r²SCAN on r²SCAN+rVV10 geometries predicts that the reaction Si-C + H2 → Si-H + H-C of one molecule with one Si-C bond in hydrogenated amorphous silicon carbonitride (a-SiCN:H, 39 at.% H, Si₃₆N₂₂C₂₈H₅₄ cell) (one representative site: d(Si–C) = 1.92 Å, attacked Si neighbors 2 N + 2 C, leaving C neighbors 4 Si, ∠Si–C–Si = 98°, 106°, 108° from this bond) (remark: barely checked against measurements; the glass is a bond-switching model; other bonds change too; probably about 0.2 eV too low, to judge by coupled cluster on molecules) has an E_TS (vs. free gas + empty glass) of 3.49 eV and an activation energy relative to the molecule's lowest-energy state next to the bond of 3.52 eV.
optB88-vdW//r²SCAN+rVV10 gives the reaction Hf(OiPr)4 → Hf(OiPr)3* + OiPr* (Hf(OiPr)4 = tetraisopropoxohafnium) at a full inhibitor layer of butanethiol (bound by BuSH → C4H9* + S* + ½ H2; 2.7 per nm²) on bare W(110) surface (lateral cell area: 1.48 nm²) (remark: not checked against measurements; an unconfirmed saddle; the inhibitors move aside, over an unknown barrier) an apparent activation energy relative to the separated reactants of -0.34 eV and a transition-state destabilization by the inhibitor (positive if raised), inhibited minus uninhibited surface at their respective best sites of 2.71 eV.
ωB97M-V//r²SCAN+rVV10 predicts that the reaction O-[C5H13O2Si]* + Hf(OtBu)4 → O-Hf(OtBu)3* + [C5H13O2Si]OtBu (Hf(OtBu)4 = tetrakis(tert-butoxo)hafnium) at a full inhibitor layer of trimethoxy(propyl)silane (bound by Si(nPr)(OMe)3 + H* → SiC5H13O2* + CH4O; 2.8 per nm²), less one molecule per cell, on a-SiO₂ slab with 4.1 surface OH per nm² (lateral cell area: 1.45 nm²) (remark: not checked against measurements; an unconfirmed saddle; one patch of a glass that a learned potential made; the slab has a lower form) has an apparent activation energy relative to the separated reactants of 0.87 eV.
optB88-vdW//r²SCAN+rVV10 gives the reaction [C4H8O]H* + Ru(EtCp)2 → [C4H8O]Ru(EtCp)* + EtCpH (Ru(EtCp)2 = bis(ethylcyclopentadienyl)ruthenium) at a full inhibitor layer of butanal (bound by butanal + H* → C4H9O*; 3.0 per nm²) on monoclinic ZrO₂(-111), hydroxylated (4.5 bridging OH per nm²) (lateral cell area: 1.33 nm²) (remark: not checked against measurements; from a constrained structure, not a true saddle) an apparent activation energy relative to the separated reactants of 1.01 eV and an energy barrier with respect to the adsorbed state of 1.89 eV.
r²SCAN+rVV10 predicts that the reaction Ru(EtCp)(NC4H4) → Ru(EtCp)* + NC4H4* (Ru(EtCp)(NC4H4) = (ethylcyclopentadienyl)(pyrrolyl)ruthenium) at a full inhibitor layer of (dimethylamino)trimethylsilane (bound by SiMe3(NMe2) → SiC5H14N* + ½ H2; 1.9 per nm²) on bare Ru(0001) (1.57 nm² cell) (remark: not checked against measurements; the inhibitors move aside, over an unknown barrier; the top may be a constrained point on the way into the layer) has an apparent activation energy relative to the separated reactants of -0.45 eV and a transition-state destabilization by the inhibitor (positive if raised), inhibited minus uninhibited surface at their respective best sites of 3.15 eV.
optB88-vdW//r²SCAN+rVV10 gives the reaction O-H* + MoO2Cl2 → O-MoO2Cl* + HCl at a full inhibitor layer of bis(dimethylamino)dimethylsilane (bound by SiMe2(NMe2)2 + H* → SiC4H12N* + C2H7N; 1.8 per nm²) on a-Al₂O₃ slab with 7.2 surface OH per nm² (lateral cell area: 1.11 nm²) (remark: not checked against measurements; one patch of a glass that a learned potential made; the slab has a lower form) an apparent activation energy relative to the separated reactants of -0.37 eV, an energy barrier with respect to the adsorbed state of 1.08 eV, an energy change of reaction from isolated reactants to adsorbed products of -0.91 eV and a reaction energy between isolated reactants and isolated products of -0.74 eV.
r²SCAN+rVV10 predicts that the reaction Si-N + H2 → Si-H + H-N of one molecule with one Si-N bond in amorphous Si₅₂N₅₆H₁₆ (a model of Si-rich SiN:H at 13 at.% H concentration) (one typical bond, r = 1.75 Å, θ(Si–N–Si) = 125°/127° to it, nearest neighbors of attacked Si: 4 N, of leaving N: 3 Si) (remark: barely checked against measurements; the glass is a bond-switching model; other bonds change too; probably about 0.2 eV too low, to judge by coupled cluster on molecules; the highest of 2 saddles; a higher saddle may lie on the way) has an E_TS (vs. free gas + empty glass) of 2.62 eV and an activation energy relative to the molecule's lowest-energy state next to the bond of 2.77 eV.
r²SCAN+rVV10 gives the reaction Ru(EtCp)* + H2 → RuH(EtCp)* + H* (with that H on an atom that held the fragment) on amorphous HfO2 with 6.7 OH per nm², carrying the product of O-H* + Ru(EtCp)2 → O-Ru(EtCp)* + EtCpH (1.19 nm² cell) (remark: not checked against measurements; one patch of a glass that a learned potential made; the reference surface relaxed to a lower form) an apparent activation energy relative to the separated reactants of 0.48 eV and an energy change of reaction from isolated reactants to adsorbed products of 0.44 eV.